Computed values

amorphous multicomponent oxide with In, Ga and Zn cations in a mole ratio of 2:1:3, H atom (neighbours Zn at 1.55 Å (which has 3 O), Zn at 1.75 Å (4 O), Zn at 1.92 Å (4 O); nearest O at 2.13 and 2.72 Å) at interstitial H (charge -1; as H on metal; nearest metals Zn at 1.5 Å, Zn at 1.8 Å, Zn at 1.9 Å, Zn at 2.9 Å and Zn at 3.4 Å); HSE06 on r2SCAN geometries (remark: such values missed their lab check, which had only other elements; a learned potential made the glass; usually not the lowest form at this charge; includes a lasting rearrangement of the glass); C_Q(²H) 0.088 MHz; ηQ 0.36
clean β-Si3N4(0001) surface, Cl atom (bonded to Si, and to Si of the surface; Cl-Si 2.34 Å, Cl-surface Si 2.24 Å) of intact adsorbed SiHCl3, adsorbate coverage of 0.67 per nm²; r2SCAN+rVV10 (remark: the surface is metastable, as it has a lower form; at best metastable, as a reacted form is lower); vertical offset Δz from the highest non-H atom of the pre-adsorption surface 1.5 angstrom
reaction Ru(Me-amd)2(CO)2* → Ru(Me-amd)(CO)2* + Me-amd* on Ru(10-15) precovered with 17.7 Si per nm², 1.69 nm² cell, Me-amd: N,N'-dimethylacetamidinate; RPBE//rev-vdW-DF2 (remark: the surface itself rearranges; the layer rearranges into a lower form than its reference; the layer is metastable; DFT didn't follow the whole path); ETS − E(separately adsorbed products) 3.37 eV
monoclinic HfO2 in P21/c, Zr on Hf's site next to interstitial N, charge +2, spin 1/2, about C1 symmetry, nucleus: Hf with 7 O at 2.03 to 2.26 Å and 1 N at 2.93 Å, 2.93 Å from the atom with the most spin; DD-PBE0 on HSE06 geometries (remark: the isotropic part lacks core polarization); isotropic hyperfine coupling constant of ¹⁷⁷Hf 21.3 MHz; axial part (A∥ − A_iso)/2 of the ¹⁷⁷Hf hyperfine tensor 1.68 MHz
free-standing monolayer h-BN with a four-atom hole (one N and its three neighbours) whose 6 rim atoms are O-substituted, plus one adsorbed Sc atom, adsorbed state, 68-atom supercell of the sheet; HSE06+rVV10 on r2SCAN+rVV10 geometries; top filled electronic level, measured from the vacuum level on the side where the atom sits -2.92 eV; lowest unoccupied level relative to vacuum on the atom side -1.43 eV
bare Al(111), surface Al atom (bonded to 6 Al, and to F of the adsorbate; 0.4 Å above the adsorbate-free surface's top heavy atom; one of 2 alike) beside reacted F2 (split into 2 × F (on Al)), coverage 0.91 per nm²; r2SCAN ΔSCF on r2SCAN+rVV10 geometries (remark: its lab check passed, but had no case like this; other products may be lower); Al 2p3/2 binding energy (referenced to the Fermi level, calibrated to one measured line) 72.91 eV; binding energy offset of the aluminum 2p3/2 photoemission peak from the substrate's own peak 0.26 eV; initial-state component of the Al 2p3/2 binding energy shift with respect to the substrate line -0.01 eV; final-state component of the Al 2p3/2 CLS (referenced to the substrate line) 0.27 eV
quartz (SiO2) in P3221, No. 154, tin on the silicon site next to carbon on the silicon site, most stable configuration of each charge state; r2SCAN (remark: not checked against measurements); defect relaxation volume for q = 0 -12.2 Å^3; biaxial strain coefficient of the formation energy, (001) plane, tensile strain positive, charge state q = 0 49 meV/%; minimum ∂E_form/∂ε over orientations, uniaxial tension along [100] with lateral relaxation, charge state 0 -19 meV/%; highest slope of formation energy vs. tensile strain among defect orientations, uniaxial stress along [100], charge 0 73 meV/%
CH3CH2OH(ads) on Ir(111) at a preadsorbed hfac coverage of 1.9 nm⁻², 1.61 nm² cell, hfac: hexafluoroacetylacetonate; r2SCAN+rVV10//rev-vdW-DF2 (remark: the same calculation in rev-vdW-DF2 missed its lab check on clean surfaces; the clean surface's cell may differ in width); change in adsorption energy relative to the clean surface (positive = weaker binding) -0.44 eV
c-In2O3, vanadium on the indium site, charge 0, spin 1, on the In site with 6 O at a mean 2.19 Å, about C2 symmetry, nucleus: In with 6 O at 2.14 to 2.23 Å, 3.33 Å from the atom with the most spin, mean of 2 alike; PBEsol on HSE06 geometries; N↑ − N↓ in the atom's Voronoi cell 0.004 electrons
cubic Y2O3 in Ia-3, Al on Y's site, on the Y site with 6 O neighbours at a mean 2.28 Å, net spin 0 μB at charge 0 and 1 μB at charge -1; HISS (remark: such values missed their lab check); Franck-Condon photoionization energy for electron release from charge -1 1.78 eV
protonolysis reaction SiH2I2(g) + H2O2(g) → SiHI2OOH(g) + H2(g); CCSD(T)//ωB97X-D3(BJ) (remark: the same calculation in ωB97M-V missed its lab check on activation energies; its basis overbinds saddles with such heavy atoms, so the barrier is probably too low); activation enthalpy ΔH‡ at 298 K for the singlet pathway from isolated reactants 138.9 kJ mol⁻¹
Mg3CdTe4 in P-43m, No. 215, boron on the tellurium site, ordered structure, atoms exchanged with the bulk elements; r2SCAN+rVV10 with HSE06 band edges (remark: not checked against measurements); defect formation energy with EF halfway between the VBM and CBM 5.94 eV; defect charge state q (EF at midgap) -1 e
oxygen vacancy near the a-La2O3/a-HfO2 interface, layer: amorphous HfO2, distance from interface 2: 3.2 Å, bonded atoms: 3 Hf; r2SCAN (remark: one site in one model; the glass itself may hold the carrier; the same calculation in HSE06 missed its lab check); ε(0/-1) − E_VBM, a-La2O3 3.35 eV; ε(-1/-2) − E_VBM, a-La2O3 3.62 eV
Si(100)-(2×1), with one F on each dimer atom, etch step (*Si)2(*SiF)GeF + HF(g) → (*Si)2GeF2 + *SiHF (HF breaking the Ge-Si dimer bond; Ge in place of the reacting Si atom), 1.18 nm² cell; r2SCAN+rVV10; zero-point energy change upon adsorption prior to reaction 0.07 eV
amorphous multicomponent oxide with In, Ga and Zn cations in a mole ratio of 3:1:1, O atom (bonded to 2 In and 1 Ga; 2.83 Å from the defect) at interstitial H (charge +1; as a hydroxyl; nearest metals In at 2.6 Å, In at 2.6 Å, In at 2.6 Å, Ga at 2.7 Å and In at 2.8 Å); HSE06 on r2SCAN geometries (remark: such values missed their lab check; a learned potential made the glass; includes a lasting rearrangement of the glass); ¹⁷O quadrupole coupling constant (C_Q) 6.05 MHz
V_O–H complex near the a-La2O3/a-SiO2 interface, 2.4 Å into the a-La2O3 from interface 1; HSE06 (remark: one site in one model; a lower structure may be missing; the passivant doesn't stay bonded at the defect; an unsure charge correction; its depth differs with its charge; not checked against measurements); passivation energy with respect to molecular H2 for EF at midgap of amorphous La2O3 (exothermic < 0) -1.23 eV
amorphous multicomponent oxide with In, Ga and Zn cations in a mole ratio of 5:1:3, O atom (bonded to 4 In at 2.14 to 2.21 Å), quenched sample no. 5, free of defects; r2SCAN with semicore states (remark: such values missed their lab check; a learned potential made the glass); ¹⁷O quadrupole coupling constant (C_Q) 2.43 MHz
diffusion of the interstitial C along the coincidence interface of Al3Sc(111) with N-terminated TiN(111), matched at 1:4 surface cells, rotated by 0°, TiN strained by -3.4% and -3.4%; PBEsol (remark: the same calculation in r2SCAN missed its lab check; an idealized interface); diffusion barrier along [10-1] 1.14 eV; diffusion barrier along [-12-1] 1.14 eV; lowest activation energy for migration along the boundary minus that in the bulk -0.76 eV; migration barrier in the easiest direction minus the bulk's, plus the segregation energy -0.86 eV
monoclinic (P21/c) Hf0.75Zr0.25O2 with Sc on 12.5% of the cation sites and compensating vacancies on 3.12% of the O sites, stress-free, one quasi-random Hf21Zr7Sc4O62 cell; r2SCAN (remark: not checked against measurements); shortest cell edge in the pseudocubic setting 5.142 angstrom; pseudocubic lattice parameter bpc, with apc ≤ bpc ≤ cpc 5.172 angstrom; largest pseudocubic lattice parameter 5.299 angstrom
rock salt Al0.67Sc0.33N with P on 2.08% of the anion sites, fully relaxed, single Al32Sc16PN47 SQS; r2SCAN (remark: not checked against measurements); unit-cell parameter a 4.245 angstrom
diffusion of N toward the bulk at the stepped Mo(321) surface, N_ads → N_sub for the weakest-bound of 3 adatoms per cell (5.4 atoms nm⁻²), minimum-energy sites, subsurface site taken within the first 2.15 Å, coadsorbates staying on the surface; RPBE on rescaled rev-vdW-DF2 geometries (remark: not checked against measurements; a whole plane shifted sideways, so it may depend on the slab's size; the highest saddle may be that of a move along the surface; the saddle leads to a state with another adatom moved); overall energy barrier without zero-point correction 1.83 eV
C in Fd-3m, No. 227, substitutional molybdenum, 1E20 defects/cm3 of charge +2, Mo relaxes away from the ideal site, phonon scattering by carriers not included; PBEsol (partly with r2SCAN force constants) + T-matrix and Boltzmann transport (remark: the same calculation in r2SCAN missed its lab check on dopants that give free carriers; from a small supercell, whose images affect the defect strongly); lattice thermal conductivity κL at 200 K 666 W m-1 K-1; lattice thermal conductivity κL at 400 K 354 W m-1 K-1; lattice thermal conductivity κL at 600 K 319 W m-1 K-1
monoclinic Ga2O3, sulfur on the oxygen site next to beryllium on the gallium site, charge state -1, Ga site with 4 O neighbours at 1.84–1.87 Å and O site with 3 Ga neighbours at 1.84–1.94 Å; r2SCAN (remark: such values missed their lab check, which had only other elements); average change in gallium 2p binding energy from its perfect-crystal value for 2 atoms 2.9 Å from the defect center (initial-state approximation) -0.23 eV; average change in gallium 2p binding energy from its perfect-crystal value for 2 atoms 3.0 Å from the defect center (initial-state approximation) -0.34 eV; average change in gallium 2p binding energy from its perfect-crystal value for 2 atoms 3.7 Å from the defect center (initial-state approximation) -0.28 eV; initial-state Ga 2p BE shift vs. pristine bulk (one atom, 3.8 Å from defect center) -0.42 eV
wurtzite AlN in P63mc, Ca on Al's site next to interstitial H, net spin 0 μB at charge 0 and 1 μB at charge -1, in a metastable form at charge -1; HISS (remark: one charge is never the lowest (negative U); this method missed its lab check); transition level ε(0/−1) measured from the VBM 6.18 eV; transition level ε(0/−1) measured down from the CBM 0.44 eV
amorphous multicomponent oxide with In, Ga and Zn cations in a mole ratio of 2:3:1, Ga atom (bonded to 4 O; 2.77 Å from the defect) at an O vacancy (charge +2; the missing O was bonded to 3 In; nearest metals In at 2.2 Å, In at 2.4 Å, In at 2.7 Å, Ga at 2.8 Å and Zn at 3.3 Å); r2SCAN (remark: such values missed their lab check; a learned potential made the glass); ⁷¹Ga quadrupole coupling C_Q (eQV_zz/h) 11.7 MHz; ηQ 0.87
TiSi2 in Fddd, No. 70, freestanding 1.24-nm-thick (111)-oriented thin film, a < b < c setting, 20 atomic layers, Si-terminated on both faces with the cut 0.28 Å above the next Si layer, ordered F adlayer of 4.4 atoms/nm² on the top face, 300 K, current along [1-10]; RPBE on rescaled r2SCAN geometries (remark: not checked against measurements; for the clean film: partly reconstructed from the ideal cut); ballistic conductance normalised by that of the bare film for the same transport direction 0.925
amorphous multicomponent oxide with In, Ga and Zn cations in a mole ratio of 1:2:1, Ga atom (bonded to 4 O; 3.79 Å from the defect) at an O vacancy with one H 2.4 Å away (charge -1; as H on metal; the missing O was bonded to 3 Ga; the metals nearest to the vacant site are Ga at 1.4 Å, Zn at 2.0 Å, Ga at 2.3 Å, Zn at 3.0 Å and Ga at 3.2 Å); r2SCAN (remark: such values missed their lab check; a learned potential made the glass; metals trap two of the electrons, and in HSE06 such forms are almost never as stable as charge +1; the sign means little, as η is near 1); ⁷¹Ga quadrupole coupling C_Q (eQV_zz/h) -10.4 MHz; ηQ 0.97
otherwise H-covered Ge(110), reaction SiCl3* + H* → SiCl2* + HCl(g) (elimination from an adsorbed fragment; the group's Cl leaves with the other site's H) at two bonded surface atoms (Ge-SiCl3 and Ge-H), 1.36 nm² cell; rev-vdW-DF2//r2SCAN+rVV10 (remark: not checked against measurements; a state with two lone dangling bonds may have a lower, spin-polarized form; other bonds change too); ΔE to the non-interacting products (reaction energy) 2.14 eV; ΔE(ads. products), pre-desorption reaction energy 1.67 eV; E_des of the gaseous product 0.47 eV
rutile GeO2 in P42/mnm, No. 136, mercury on the germanium site, spin-polarized, total moment 1 μB at charge state -1 and 0 μB at charge state -2; DD-r2SCAN (remark: such values missed their lab check); vertical emission energy for radiative electron capture at charge state -1 1.04 eV; Franck-Condon photoionization energy for electron release from charge -2 3.02 eV; vertical emission energy for radiative hole capture at charge state -2 1.98 eV; optical ionization energy (vertical) for hole detrapping from charge -1 3.96 eV
C interstitial near the polar-face interfaces of SiO2 on 4H-SiC, model 3, 5.4 Å into the 4H-SiC from interface 2 (4H-SiC C face (000-1) against SiO2), q=+2 bonding 1 C + 2 Si, q=-2 bonding 4 Si; r2SCAN (remark: one site in one model; shallow levels aren't counted; the defect moves or rebonds away from this site; its depth differs with its charge); lowest-formation-energy charge state with the Fermi level at the valence band edge of 4H-SiC 2 e; defect charge state with the Fermi level at the conduction band edge of 4H-SiC -2 e
amorphous multicomponent oxide with In, Ga and Zn cations in a mole ratio of 4:1:1, O atom (bonded to 1 In, 1 Ga and 1 Zn; to 2 In, 1 Ga and 1 Zn without the defect; 1.79 Å from the defect) at an O vacancy (charge +2; the missing O was bonded to 3 In and 1 Ga; nearest metals Ga at 2.3 Å, In at 2.6 Å, In at 2.6 Å, In at 2.6 Å and Zn at 2.7 Å); LAK on r2SCAN geometries (remark: such values missed their lab check; a learned potential made the glass); ¹⁷O quadrupole coupling constant (C_Q) -3.16 MHz
V_N–F complex near the Si(001)/Si3N4 interface, 3.7 Å into the a-Si3N4 from interface 1; r2SCAN (remark: one site in one model; one charge is only metastable; the same calculation in HSE06 missed its lab check); energy of the +2/0 charge transition level above the valence-band maximum of silicon -0.11 eV; energy of the +1/0 charge transition level above the valence-band maximum of silicon -0.83 eV